Computed values

the gas-phase dissociative ionization e⁻ + Sn(NMe2) → Sn + NMe2⁺ (rearranged) + 2 e⁻ by CCSD(T)//ωB97X-D3(BJ) (remark: not checked against measurements; an atom's spin-orbit lowering may be too small) -> thermodynamic threshold (T = 0 K) 8.31 eV
amorphous InGaZn4O7 capped with amorphous HfO2, added N atom (bonded to 1 H at 1.02 Å, 2 Ga at 1.90 to 1.91 Å and 1 Zn at 2.00 Å; 6.7 Å into the amorphous InGaZn4O7 from the interface) at N on O's site with added H (charge 0; 6.8 Å into the amorphous InGaZn4O7 from the interface) in a stack by HSE06 ΔSCF (remark: atoms' shifts narrowly missed their lab check; one small model of the interface) -> N 1s peak position (binding energy, amorphous InGaZn4O7 VBM at zero, calibrated to one experimental peak) 395.40 eV
molybdenum monophosphide in No. 187, gallium-for-phosphorus substitution by PBEsol on r2SCAN geometries (remark: not checked against measurements) -> Ga impurity formation energy, referenced to bulk Ga and bulk P 1.59 eV
tantalum interstitial in amorphous Si2N2O, charge +1 e, most stable site in each amorphous cell, cell-averaged by DFT (r2SCAN) (remark: a learned potential made the glass; the guest binds to a flaw of the glass in some cells) -> net magnetic moment (spin) 0.7 μB